rev-vdW-DF2 predicts that cyclo[CH(SiH2)CHCHCHCH] adsorbed on Ni/Si-terminated NiSi(010) (axes b < a < c) has a shortest bond from adsorbate Si to surface Ni of 2.30 Å, a shortest bond from adsorbate H to surface Ni of 1.67 Å, a shortest bond from adsorbate C to surface Si of 1.92 Å, a shortest bond from adsorbate C to surface Ni of 2.15 Å, a longest Si-H bond length within the adsorbate of 1.61 Å and a Si-C bond length within the adsorbate of 1.91 Å.
rev-vdW-DF2 predicts that Ni-terminated δ-Ni2Si(100) (axes b < a < c) with adsorbed cyclo[C(CH2CH3)(SiI)CHCHCHCH] has a shortest bond from adsorbate Si to surface Ni of 2.26 Å, a shortest bond from adsorbate Si to surface Si of 2.78 Å, a shortest bond from adsorbate I to surface Ni of 2.55 Å, a shortest bond from adsorbate C to surface Ni of 2.05 Å, a longest C-C bond length within the adsorbate of 1.57 Å and a C-Si bond length within the adsorbate of 1.99 Å.
rev-vdW-DF2 gives SiClCH3 on Ni(111) a shortest bond from adsorbate Si to surface Ni of 2.19 Å, a shortest bond from adsorbate Cl to surface Ni of 2.42 Å, a C-H bond length within the adsorbate of 1.10 Å, a C-Si bond length within the adsorbate of 1.87 Å and a Si-Cl bond length within the adsorbate of 2.22 Å.
rev-vdW-DF2 predicts that SiH3(NMe2) adsorbed on bare NiAl(110) (intact molecule, surface coverage 1.08 nm^-2) has a shortest bond from adsorbate Si to surface Ni of 2.28 Å.
rev-vdW-DF2 gives SiHI adsorbed on Si-terminated NiSi2(111) (remark: some starts fell apart, so it may be short-lived) a shortest bond from adsorbate Si to surface Ni of 2.35 Å, a shortest bond from adsorbate Si to surface Si of 2.45 Å, a Si-H bond length within the adsorbate of 1.50 Å and a Si-I bond length within the adsorbate of 2.48 Å.